Computed values

At the PBEsol on HSE06 geometries level, interstitial Mo in monoclinic HfO2 (space group P21/c) (charge +2, spin 1, about Ci symmetry, nucleus: Mo with 6 O at 2.05 to 2.37 Å and 2 Hf at 2.56 Å, part of the defect and with the most spin) (remark: transition-metal guests' couplings missed their lab check; the ground state is unsure; the orbital term is left out, and may be large) shows an isotropic ⁹⁵Mo hyperfine coupling a of 33.1 MHz and an axial ⁹⁵Mo hyperfine coupling b (A∥ = a + 2b) of 12.6 MHz.